{"formula": "Ta₂Mo", "sg": "P4/nmm", "case": "(100) face, 8.0 Å slab", "xc": "r²SCAN", "average distance from each atom to its closest neighbor [Å]": 2.708, "distance between the top and bottom atomic planes of the slab [Å]": 6.200, "minimum distance between any two atoms [Å]": 2.649}
{"formula": "BaSrSnBiO₆", "sg": "F-43m", "xc": "MACE-MPA-0 (machine-learned potential)", "volume [Å³/atom]": 16}
{"formula": "Co₃CuAl₂", "sg": "P4mm", "case": "(110) face, 5.9 Å slab", "xc": "HISS", "remark": "doubtful: it includes the strain energy of another functional's geometry", "surface energy σ [J/m2]": 1.2}
{"formula": "Ti₃MnPd₄", "sg": "P4/mmm", "case": "V_Ti[0] (8-fold site), 32-atom host supercell", "xc": "PBEsol", "average outward displacement of the defect's nearest neighbors [Å]": -0.106, "largest displacement of a host atom [Å]": 0.132}